Calculated properties

r²SCAN+rVV10 run on EuPtBr₆ in C2/c, no. 15 finished: m(Eu) = 6.77 Bohr magnetons, m(Pt) = 0.08 Bohr magnetons
r²SCAN+rVV10 run on Cs₃DyY₂Se₆ in C2/m, no. 12 finished: hole effective mass along a = 0.56 m₀, m_h* along b = 0.57 m₀, m_h* (⊥ ab plane) = 4.0 m₀
r2SCAN run on Tb₂Mg₃Ni₂ in Cmmm, no. 65 finished: unscreened plasma energy of the conduction electrons = 4.33 eV, minimum unscreened plasma energy over polarizations = 3.70 eV, lowest-energy plasmon = 12.13 eV, LSPR quality factor −ε′/ε″ (λ = 633 nm) = 0.58, solar absorptance α_s (opaque) = 33 %, visible light transmission (VLT) through a 10 nm film = 25 %
r²SCAN+rVV10 run on Ba5Fe4S11 in Pmn21 finished: ⟨V_Bader⟩(Ba) = 26.6 Å³, ⟨V_Bader⟩(Fe) = 11.6 Å³, ⟨V_Bader⟩(S) = 30.4 Å³
r2SCAN run on CaAu₆Zn₄ in P-6m2, no. 187 finished: Fermi-level density of states = 0.35 per eV per atom
r²SCAN+rVV10 run on La₆FeCl₁₁ in C2/m, no. 12 finished: formation energy = -2.4 eV atom⁻¹
r²SCAN+rVV10 run on CsCd₂ScBr₈ in C2/m, no. 12 finished: principal EFG component V_zz at the Cs site = -6.26 ×10²¹ V/m², asymmetry parameter η of the Cs EFG tensor = 0.76, size of the Cs NMR quadrupolar coupling C_Q = 0.519 MHz, highest-frequency Cs NQR line = 0.104 MHz, principal EFG component V_zz at the Cd site = -9.54 ×10²¹ V/m², asymmetry parameter η of the Cd EFG tensor = 0.56
r2SCAN run on ScIrGe in P4/nmm, no. 129 finished: interband ε_2 at 3 eV = 15, interband ε_2 at 5 eV = 9.9
r²SCAN+U run on Na₂CaPuBr₈ in P2/m, no. 10 finished: nearest-neighbour bond length d(Pu–Br) = 2.76 angstrom, nearest-neighbour bond length d(Ca–Br) = 2.79 angstrom, nearest-neighbour bond length d(Na–Br) = 2.83 angstrom
HSE06 run on Ca₅Al₂Sb₆ in Pbam, no. 55 finished: theoretical smallest direct band-gap energy E_g,dir = 0.63 eV, theoretical band gap including spin-orbit coupling = 0.55 eV, theoretical lowest direct energy gap with spin–orbit effects = 0.55 eV; vs expt.: optical gap = 0.65 eV (Ca5Ga2As6 type, optical absorption)
r2SCAN run on LaIr2P in P6222 finished: lightness in the CIE L*a*b* color space = 79, a* coordinate in CIELAB color space = -2, CIELAB b* = 1, chroma C* = 2
HSE06 run on SrCu₂GaF₈ in P-1, no. 2 finished: theoretical band gap = 0.0 eV
r²SCAN+U run on K₂NaUBr₈ in P2/m, no. 10 finished: m*_h (2° off [10−1]) = 3.2 m₀, m*_h (6° off [101]) = 30 m₀
r2SCAN run on CaSc₄Se₅ in C2/m, no. 12 finished: bulk resistivity times mean free path along the axis where the product is largest = 37.8 ×10⁻¹⁶ Ω m²
r²SCAN+rVV10 run on BeBr₂·H₂O in Cmc2₁, no. 36 finished: formation energy = -1.1 eV atom⁻¹
r2SCAN run on NbFeSn₂ in I4mm, no. 107 finished: nearest-neighbour bond length d(Nb–Fe) = 2.67 angstrom, nearest-neighbour bond length d(Fe–Sn) = 2.73 angstrom, shortest Sn–Sn distance = 2.91 angstrom
r²SCAN+rVV10 run on C₁₀H₁₅NO in P2₁, no. 4 finished: size of the N NMR quadrupolar coupling C_Q = 4.83 MHz, highest-frequency N NQR line = 3.67 MHz
r²SCAN+U run on MgV₂O₂F₆ in P1, no. 1 finished: C45 = 0.0 GPa, C46 = -0.6 GPa, C56 = 2.3 GPa
r²SCAN+rVV10 run on C6H12O4S in P21 finished: ⟨V_Bader⟩(C) = 6.8 Å³, ⟨V_Bader⟩(H) = 4.6 Å³, ⟨V_Bader⟩(O) = 14.5 Å³, ⟨V_Bader⟩(S) = 25.8 Å³
r2SCAN run on Ca₂Ni₃IrSi₄ in P-4m2, no. 115 finished: lightness in the CIE L*a*b* color space = 79, a* coordinate in CIELAB color space = -1, CIELAB b* = 9, chroma C* = 9
r2SCAN run on LiEr₂(SO₄)₂F₃ in Pbcn, no. 60 (remark: 4f levels left out) finished: hull distance = 0.0 meV atom⁻¹, density = 5.26 g/cm^3
r²SCAN+rVV10 run on USnTe4 in Cmc21 finished: magnetic polarization J = 0.12 T
r²SCAN+rVV10 run on Pb₅GeCl₁₂ in C2/m, no. 12 finished: nearest-neighbour bond length d(Ge–Cl) = 2.71 angstrom, nearest-neighbour bond length d(Pb–Cl) = 2.88 angstrom
r2SCAN run on tin disulfide (SnS₂) in Fd-3m, no. 227 finished: G = 29.9 GPa, Young's modulus = 73.4 GPa, Poisson coefficient = 0.23, density = 4.27 g/cm^3, incompressibility K = 44.7 GPa, A_U = 0.47; vs expt.: SnS2 (berndtite, P-3m1): density = 4.5 g/cm³ (synthetic), bulk modulus = 29 GPa (single crystal, isothermal, linear P-V fit to 5 GPa, static compression)